At the r²SCAN level, He$_{i}$ migration in OsAl (space group No. 221) (at the highest saddle for diffusion in three dimensions, He next to 1 Os and 2 Al) shows a ħω of He (softer of two modes perpendicular to the path, fixed host) of 58 meV and a higher vibrational energy ħω of He perpendicular to the migration path (host atoms fixed) of 128 meV. According to r2SCAN+rVV10, the reaction I* + H* → HI(g) (recombinative desorption) at an adatom and the nearest rest atom (Ge-I and Sn-H) on otherwise clean Ge(111)2×2 with adatoms (1.66 nm² cell) has a change in zero-point energy on reaction to the separated products of -0.06 eV. According to r²SCAN, Ni$_2$Al$_3$ (space group No. 164) (D513 structure, in tension along [2-1-10], other stresses relaxed) (remark: not checked against measurements; in r2SCAN an instability sets in before the peak) has an engineering tensile strain at peak stress of 22.5 %. At the r²SCAN level, N$_{O}$ in monoclinic zirconia (on the O site with 3 Zr neighbours at a mean 2.09 Å, net spin 1 μB at charge +2 and 0 μB at charge +1, in a metastable form at charge +2) (remark: one charge is never the lowest (negative U); such barriers missed their lab check, and real ones can be far lower) shows a classical electron trapping barrier from configuration-coordinate potential energy curves, defect charge +2 before capture of 0.97 eV and a Marcus barrier for electron capture in charge state +2 of 0.90 eV.